First-principles data

Task: estimate the HSE result for Ge1 Ni2 Se3 (space group Cc, no. 9).
Answer: computed band gap 0.0 eV

Task: estimate the r²SCAN result for MgPtAg2 (space group P4/mmm).
Answer: computed band gap 0.0 eV

Task: estimate the HSE result for Co1 Cu2 F9 (space group C2/m, no. 12).
Answer: computed band gap 2.8 eV

Q: What does r²SCAN give for Ag2 Ba5 Mg1 (space group I4/mcm, no. 140)?
A: The computed band gap is 0.0 eV.

Q: What does HSE give for Ca8 Cr3 N8 (space group C2/m, no. 12)?
A: The computed band gap is 0.0 eV.

Q: What does r²SCAN give for O6 Pt1 Pu1 Ra2 (space group Fm-3m, no. 225)?
A: The computed band gap is 1.1 eV.

Q: What does HSE give for N2 Sr1 V1 (space group P21/c, no. 14)?
A: The computed band gap is 1.5 eV.

Task: estimate the HSE result for K2PbBe2F8 (space group R-3m).
Answer: computed band gap 7.1 eV

When Mo3S4 (R-3) is measured, the band gap is 0 eV (Mo6PbS8 type, a metal, no gap).
Task: estimate the HSE result for Chevrel-phase Mo3S4.
Answer: computed band gap 0.0 eV

Task: estimate the HSE result for Ba3 P4 Sn2 (space group P21/c, no. 14).
Answer: computed band gap 1.4 eV

Q: What does HSE give for F5 O1 Tl2 U1 (space group I4mm, no. 107)?
A: The computed band gap is 3.9 eV.

Task: estimate the r²SCAN result for LiTiPdGa (space group F-43m).
Answer: computed band gap 0.9 eV

Task: estimate the HSE result for Co2 Fe12 O24 Zn3 (space group Imm2, no. 44).
Answer: computed band gap 2.0 eV

Q: What does HSE give for Fr1 Li1 Mg1 Se2 (space group I-4m2, no. 119)?
A: The computed band gap is 3.5 eV.

Q: What does r2SCAN+U give for O7 Si2 Ti1 Y1 (space group C2, no. 5)?
A: The computed band gap is 2.1 eV.

Task: estimate the HSE result for C6H18B3Cl6N3Si3 (space group R3c, no. 161).
Answer: computed band gap 6.7 eV